We ran r²SCAN on an In atom (bonded to 6 O; 3.99 Å from the defect) at an O vacancy (charge 0; the missing O was bonded to 3 In and 1 Ga; nearest metals In at 2.0 Å, In at 2.1 Å, In at 2.1 Å, Ga at 2.3 Å and Ga at 4.0 Å) in amorphous In-Ga-O with In:Ga = 2:1 (remark: such values missed their lab check, which had only other elements; a learned potential made the glass; it may ionize in a larger cell) and found that its quadrupole coupling C_Q of ¹¹⁵In is 204 MHz and its field-gradient asymmetry η is 0.33. We ran LAK on r²SCAN geometries on an In atom (with a share of the trapped electrons; neighbours O at 2.14, 2.20 and 2.22 Å; nearest metal Ga at 2.70 Å; 2.21 Å from the defect) at an O vacancy holding one H (charge -1; as H on metal; the missing O was bonded to 1 In and 2 Ga; nearest metals Ga at 1.6 Å, Ga at 2.0 Å, In at 2.2 Å, Ga at 3.3 Å and Ga at 3.3 Å) in amorphous In-Ga-O with In:Ga = 1:5 (remark: such values missed their lab check, which had only other elements; a learned potential made the glass; metals trap two of the electrons, and in HSE06 such forms are almost never as stable as charge +1) and found that its quadrupole coupling C_Q of ¹¹⁵In is -383 MHz and its field-gradient asymmetry η is 0.33.